PBE+D3(BJ) run on 1T-HfSe2 in P-3m1, +2.25% shear strain between [11-20] and [0001] finished: strain energy = 0.548 meV/atom, τ = 0.321 GPa